Formula & Case & Method & Remark & Energy relative to the polar orthorhombic Pca2_1 film [meV per formula unit] \\
\hline
Ba-doped polar orthorhombic Hf0.5Zr0.5O2 (Pca2₁) with Ba on 3.12% of cation sites and charge-compensating vacancies on 1.56% of O sites & lattice-matched to the polar phase's (111) plane under -2% biaxial strain, own minimum-energy orientation, cation disorder from a single Zr16Hf15BaO63 SQS & PBEsol & not checked against measurements & 0.0 \\
P21/c monoclinic phase of ZrO2 with Gd dopants at 12.5% of cation sites and charge-neutralizing O vacancies at 3.12% of sites & lattice-matched to the polar phase's (001) plane under +2% biaxial strain, own minimum-energy orientation, cation disorder from a single Zr28Gd4O62 SQS & r²SCAN+rVV10 & not checked against measurements; a more distorted form of the stress-free polar phase is lower & -54.3 \\
orthorhombic antipolar Hf0.5Zr0.5O2 (space group No. 61, Pbca) containing gadolinium on 12.5% of its cation sites and charge-balancing oxygen vacancies on 3.12% of its O sites & lattice-matched to the polar phase's (111) plane under 0% biaxial strain, own minimum-energy orientation, cation disorder from a single Hf14Zr14Gd4O62 SQS & LDA & not checked against measurements & -1.4 \\
orthorhombic antipolar HfO2 (space group No. 61, Pbca) containing calcium on 6.25% of its cation sites and charge-balancing oxygen vacancies on 3.12% of its O sites & lattice-matched to the polar phase's (111) plane under 0% biaxial strain, own minimum-energy orientation, cation disorder from a single Hf30Ca2O62 SQS & PBEsol & not checked against measurements & -16.8 \\
monoclinic (P21/c) ZrO2 with Sn on 6.25% of the cation sites & clamped to the polar phase's (001) plane at -2% biaxial strain, in its own lowest orientation, one quasi-random Zr30Sn2O64 cell & HSE06 on r²SCAN+rVV10 geometries & not checked against measurements & -47.9 \\
Ce-substituted Pca2₁ HfO2, 6.25% of cation sites & lattice-matched to the polar phase's (001) plane under +1% biaxial strain, own minimum-energy orientation, cation disorder from a single Hf30Ce2O64 SQS & PBEsol & not checked against measurements & -4.5 \\
tetragonal (P42/nmc) HfO2 doped with 12.5 at.% Ti (cation basis) & lattice-matched to the polar phase's (001) plane under +2% biaxial strain, own minimum-energy orientation, cation disorder from a single Hf28Ti4O64 SQS & r²SCAN+rVV10 & this method missed its lab check; the tetragonal cell is distorted, and is tetragonal only on average & 14.4 \\
Hf0.5Zr0.5O2 in the antipolar Pbca structure with a cation-site Ti doping level of 12.5% & lattice-matched to the polar phase's (111) plane under 0% biaxial strain, own minimum-energy orientation, cation disorder from a single Hf14Zr14Ti4O64 SQS & r²SCAN+rVV10 & not checked against measurements & -9.9 \\